Simulation summary

formula & space group & theory & energy of formation [eV/atom] \\
\hline
BaAl₂PbO₆ & #121 & MACE-MPA-0+D3(BJ) (machine-learned potential) & -2.44 \\